{"compound": "Co-Cu compound CoCu", "space_group": "Pm-3m", "method": "LDA", "remark": "without LO-TO splitting", "highest phonon wavenumber at q = 0 (without LO–TO splitting) [cm-1]": 292}